Simulation summary

Formula	Case	Functional	Remark	Result
amorphous InGaZnO_x (In/Ga/Zn molar ratio 1/1/4)	O atom (bonded to 1 Ga and 3 Zn; 3.65 Å from the defect) at interstitial H (charge +1; as a hydroxyl; nearest metals Zn at 2.3 Å, Ga at 2.4 Å, Zn at 2.5 Å, Ga at 2.6 Å and Zn at 3.1 Å)	HSE06 on r²SCAN geometries	such values missed their lab check; a learned potential made the glass; includes a lasting rearrangement of the glass	quadrupole coupling C_Q of ¹⁷O -2.21 MHz
amorphous oxide of Ga and Zn in the atomic ratio 1:2	O atom (bonded to 2 Ga and 1 Zn at 1.85 to 1.90 Å), non-defective cell, melt-quench realization 4	r2SCAN meta-GGA	such values missed their lab check; a learned potential made the glass	quadrupole coupling C_Q of ¹⁷O 5.74 MHz; field-gradient asymmetry η 0.68
amorphous InGaZnO_x (In/Ga/Zn molar ratio 1/4/1)	O atom (bonded to 1 In and 2 Ga; 3.26 Å from the defect) at an O vacancy holding one H (charge -1; as H on metal; the missing O was bonded to 3 Ga; nearest metals Ga at 1.5 Å, Ga at 2.1 Å, Ga at 2.4 Å, Ga at 3.7 Å and Ga at 3.8 Å)	LAK on r²SCAN geometries	such values missed their lab check; a learned potential made the glass; metals trap two of the electrons, and in HSE06 such forms are almost never as stable as charge +1	quadrupole coupling C_Q of ¹⁷O 3.80 MHz
amorphous oxide of Ga and Zn in the atomic ratio 5:1	O atom (bonded to 2 Ga and 1 Zn; to 3 Ga and 1 Zn without the defect; 3.19 Å from the defect) at interstitial H (charge +1; as a hydroxyl; nearest metals Ga at 2.4 Å, Ga at 2.4 Å, Ga at 2.6 Å, Zn at 2.7 Å and Zn at 3.1 Å)	LAK on r²SCAN geometries	such values missed their lab check; a learned potential made the glass	quadrupole coupling C_Q of ¹⁷O 4.16 MHz
amorphous InGaZnO_x (In/Ga/Zn molar ratio 2/3/1)	O atom (bonded to 1 In, 1 Ga and 1 Zn; to 2 In, 1 Ga and 1 Zn without the defect; 2.81 Å from the defect) at an O vacancy holding two H (charge 0; as two H on metals; the missing O was bonded to 1 In and 2 Ga; nearest metals Ga at 2.0 Å, In at 2.1 Å, Ga at 2.5 Å, In at 3.0 Å and Ga at 3.4 Å)	LAK on r²SCAN geometries	such values missed their lab check; a learned potential made the glass	quadrupole coupling C_Q of ¹⁷O -3.14 MHz
amorphous oxide of In and Ga in the atomic ratio 3:1	O atom (bonded to 3 In and 1 Ga; 3.09 Å from the defect) at interstitial H (charge +1; as a hydroxyl; nearest metals Ga at 2.4 Å, In at 2.6 Å, In at 2.7 Å, In at 2.9 Å and In at 3.1 Å)	r2SCAN meta-GGA	such values missed their lab check; a learned potential made the glass	quadrupole coupling C_Q of ¹⁷O 1.44 MHz; field-gradient asymmetry η 0.59
amorphous oxide of In and Zn in the atomic ratio 1:5	O atom (bonded to 4 Zn at 1.94 to 2.03 Å) (the lower in coupling of 2 such), non-defective cell, melt-quench realization 5	HSE06 on r²SCAN geometries	such values missed their lab check; a learned potential made the glass	quadrupole coupling C_Q of ¹⁷O -1.83 MHz
amorphous InGaZnO_x (In/Ga/Zn molar ratio 10/1/1)	O atom (bonded to 2 In, 1 Ga and 1 Zn; 2.99 Å from the defect) at an O vacancy with one H 2.5 Å away (charge -1; as H on metal; the missing O was bonded to 3 In and 1 Ga; the metals nearest to the vacant site are Ga at 1.6 Å, In at 2.1 Å, In at 2.2 Å, In at 2.4 Å and In at 3.6 Å)	r2SCAN meta-GGA	such values missed their lab check; a learned potential made the glass; the structure isn't a minimum in HSE06; metals trap two of the electrons, and in HSE06 such forms are almost never as stable as charge +1	quadrupole coupling C_Q of ¹⁷O -2.40 MHz; field-gradient asymmetry η 0.38
amorphous InGaZnO_x (In/Ga/Zn molar ratio 1/3/6)	O atom (bonded to 1 Ga and 2 Zn; 3.39 Å from the defect) at interstitial H (charge -1; as a hydroxyl; nearest metals Zn at 2.4 Å, Ga at 2.4 Å, Ga at 2.6 Å, Ga at 2.8 Å and Zn at 3.1 Å)	HSE06 on r²SCAN geometries	such values missed their lab check; a learned potential made the glass; metals trap two of the electrons, and in HSE06 such forms are almost never as stable as charge +1	quadrupole coupling C_Q of ¹⁷O 4.02 MHz
amorphous oxide of In and Ga in the atomic ratio 1:2	O atom (bonded to 1 In and 2 Ga at 1.80 to 2.14 Å), non-defective cell, melt-quench realization 8	HSE06 on r²SCAN geometries	such values missed their lab check; a learned potential made the glass	quadrupole coupling C_Q of ¹⁷O 4.96 MHz
amorphous InGaZnO_x (In/Ga/Zn molar ratio 3/1/2)	O atom (bonded to 3 In and 1 Zn; 3.60 Å from the defect) at interstitial H (charge +1; as a hydroxyl; nearest metals Zn at 2.3 Å, Zn at 2.5 Å, Zn at 2.8 Å, Ga at 3.1 Å and Zn at 3.1 Å)	r2SCAN meta-GGA	such values missed their lab check; a learned potential made the glass	quadrupole coupling C_Q of ¹⁷O -3.30 MHz; field-gradient asymmetry η 0.20
amorphous oxide of In and Zn in the atomic ratio 1:2	O atom (bonded to 3 In and 1 Zn; 2.92 Å from the defect) at an O vacancy with two H 4.3 Å away (charge 0; as two H on metals; the missing O was bonded to 4 In; the metals nearest to the vacant site are In at 2.2 Å, In at 2.7 Å, In at 2.7 Å, In at 2.9 Å and Zn at 3.0 Å)	LAK on r²SCAN geometries	such values missed their lab check; a learned potential made the glass; includes a lasting rearrangement of the glass	quadrupole coupling C_Q of ¹⁷O 2.45 MHz
amorphous InGaZnO_x (In/Ga/Zn molar ratio 5/1/3)	O atom (bonded to 1 In and 2 Ga; 3.36 Å from the defect) at interstitial H (charge -1; as a hydroxyl; nearest metals Zn at 2.4 Å, Zn at 2.5 Å, In at 2.7 Å, In at 3.0 Å and Zn at 3.1 Å)	HSE06 on r²SCAN geometries	such values missed their lab check; a learned potential made the glass; it may ionize in a larger cell; metals trap two of the electrons, and in HSE06 such forms are almost never as stable as charge +1	quadrupole coupling C_Q of ¹⁷O 4.67 MHz
amorphous InGaZnO_x (In/Ga/Zn molar ratio 2/1/3)	O atom (bonded to 1 In and 3 Zn; 3.43 Å from the defect) at an O vacancy holding one H (charge +1; as H on metal; the missing O was bonded to 3 In and 1 Zn; nearest metals In at 2.0 Å, Zn at 2.3 Å, In at 2.4 Å, In at 2.5 Å and Zn at 2.8 Å)	r2SCAN meta-GGA	such values missed their lab check; a learned potential made the glass	quadrupole coupling C_Q of ¹⁷O 2.62 MHz; field-gradient asymmetry η 0.61
amorphous oxide of In and Zn in the atomic ratio 2:1	O atom (bonded to 3 In and 1 Zn at 2.03 to 2.20 Å), non-defective cell, melt-quench realization 8	HSE06 on r²SCAN geometries	such values missed their lab check; a learned potential made the glass	quadrupole coupling C_Q of ¹⁷O -2.72 MHz
amorphous InGaZnO_x (In/Ga/Zn molar ratio 1/2/1)	O atom (bonded to 1 In and 2 Ga; 2.78 Å from the defect) at interstitial H (charge +1; as a hydroxyl; nearest metals Ga at 2.3 Å, Ga at 2.6 Å, In at 2.7 Å, Ga at 2.8 Å and In at 3.0 Å)	LAK on r²SCAN geometries	such values missed their lab check; a learned potential made the glass	quadrupole coupling C_Q of ¹⁷O 3.96 MHz
amorphous oxide of In and Zn in the atomic ratio 5:1	O atom (bonded to 3 In and 1 Zn; 3.88 Å from the defect) at an O vacancy (charge +2; the missing O was bonded to 3 In; nearest metals In at 2.5 Å, In at 2.6 Å, In at 2.6 Å, In at 3.4 Å and In at 3.4 Å)	HSE06 on r²SCAN geometries	such values missed their lab check; a learned potential made the glass	quadrupole coupling C_Q of ¹⁷O 2.69 MHz
amorphous In2O3 (a-In2O3)	O atom (bonded to 4 In; 3.91 Å from the defect) at an O vacancy holding two H (charge 0; as two H on metals; the missing O was bonded to 3 In; nearest metals In at 2.2 Å, In at 2.3 Å, In at 2.4 Å, In at 3.2 Å and In at 3.2 Å)	HSE06 on r²SCAN geometries	such values missed their lab check; a learned potential made the glass	quadrupole coupling C_Q of ¹⁷O -2.01 MHz
amorphous oxide of In and Ga in the atomic ratio 1:1	O atom (bonded to 3 In and 1 Ga at 2.09 to 2.26 Å), non-defective cell, melt-quench realization 6	r2SCAN meta-GGA	such values missed their lab check; a learned potential made the glass; the sign means little, as η is near 1	quadrupole coupling C_Q of ¹⁷O -2.09 MHz; field-gradient asymmetry η 0.98
low-density a-InGaZnO4 (ρ = 5.24 g/cm³)	O atom (bonded to 1 In, 1 Ga and 1 Zn; 2.32 Å from the defect) at an O vacancy with one H 2.1 Å away (charge -1; as H on metal; the missing O was bonded to 2 Ga and 1 Zn; the metals nearest to the vacant site are Ga at 1.4 Å, Ga at 1.4 Å, Zn at 1.9 Å, Ga at 3.8 Å and In at 3.8 Å)	LAK on r²SCAN geometries	such values missed their lab check; a learned potential made the glass; metals trap two of the electrons, and in HSE06 such forms are almost never as stable as charge +1	quadrupole coupling C_Q of ¹⁷O -6.59 MHz
amorphous In-Ga oxide (In:Ga = 2:1)	O atom (bonded to 2 In and 1 Ga; 2.14 Å from the defect) at an O vacancy (charge +2; the missing O was bonded to 2 In and 1 Ga; nearest metals Ga at 2.0 Å, In at 2.0 Å, In at 2.5 Å, In at 3.4 Å and In at 3.4 Å)	HSE06 on r²SCAN geometries	such values missed their lab check; a learned potential made the glass	quadrupole coupling C_Q of ¹⁷O 6.17 MHz
amorphous oxide of Ga and Zn in the atomic ratio 1:5	O atom (bonded to 1 Ga and 3 Zn; 2.66 Å from the defect) at an O vacancy (charge +2; the missing O was bonded to 1 Ga and 3 Zn; nearest metals Ga at 2.0 Å, Zn at 2.1 Å, Zn at 2.6 Å, Zn at 2.7 Å and Ga at 3.2 Å)	r2SCAN meta-GGA	such values missed their lab check; a learned potential made the glass	quadrupole coupling C_Q of ¹⁷O 3.06 MHz; field-gradient asymmetry η 0.60
amorphous InGaZnO_x (In/Ga/Zn molar ratio 3/2/1)	O atom (bonded to 2 Ga and 1 Zn; 3.80 Å from the defect) at an O vacancy (charge +2; the missing O was bonded to 2 In, 1 Ga and 1 Zn; nearest metals Ga at 2.0 Å, In at 2.1 Å, Zn at 2.2 Å, In at 2.2 Å and In at 3.4 Å)	LAK on r²SCAN geometries	such values missed their lab check; a learned potential made the glass	quadrupole coupling C_Q of ¹⁷O 4.84 MHz
amorphous oxide of In and Ga in the atomic ratio 1:5	O atom (bonded to 2 In and 2 Ga; 2.80 Å from the defect) at interstitial H (charge +1; as a hydroxyl; nearest metals Ga at 2.5 Å, In at 2.6 Å, Ga at 2.6 Å, Ga at 2.7 Å and In at 2.8 Å)	HSE06 on r²SCAN geometries	such values missed their lab check; a learned potential made the glass	quadrupole coupling C_Q of ¹⁷O -2.68 MHz